DFT results

ωB97X-D3(BJ) predicts that the gas-phase silylation reaction TaI5 + SiH4 → Ta(SiH3)I4 + HI has a Ta–I bond distance (reacting bond, first reactant) of 2.61 Å, a Mayer bond order of the first reactant's reacting tantalum–iodine bond of 1.26, a first reactant's Hirshfeld charge on tantalum of 0.34 e, a length of the reacting H–Si bond in the second reactant of 1.48 Å and a Mayer bond order (MBO) of the reactive H–Si bond in the second reactant of 0.96.